First-principles data

[RPBE//rev-vdW-DF2] ring opening of adsorbed cyclo[CCCCHCHCH] to CCHCHCHCC* on Mo(321) (remark: the barrier may be too low, as DFT didn't follow the whole path): barrier height from the adsorbed reactant to the transition state = 0.54 eV
[RPBE//rev-vdW-DF2] reaction Ru(EtCp)2* → Ru(cyclo[C(CHCH3)CHCHCHCH])(EtCp)* + H* on Ru(0001) precovered with 5.0 H per nm², surface cell area 1.59 nm² (remark: the search may have missed a lower arrangement of the layer; the reactant is unbound in this method, so this means little): barrier height from the adsorbed reactant to the transition state = 0.81 eV